DFT results

cubic K2SiH6 [Fm-3m, #225]
functional: r2SCAN
electron effective mass: 0.45 m_e

orthorhombic MgCo2Sn2 [Pmmn, #59]
functional: r2SCAN
shear modulus: 56.1 GPa
Young's modulus: 137 GPa
Poisson ratio: 0.22
density: 7.31 g/cm³
hydrostatic bulk modulus: 80.8 GPa
universal anisotropy index: 0.12

cubic Hf3AuN [Pm-3m, #221]
functional: r2SCAN
shear modulus: 93.1 GPa
Young's modulus: 240 GPa
Poisson ratio: 0.29
density: 14.7 g/cm³
hydrostatic bulk modulus: 187 GPa
universal anisotropy index: 0.30

trigonal AcCdIO6 [P312, #149]
functional: r2SCAN
volume: 15.3 Å³/atom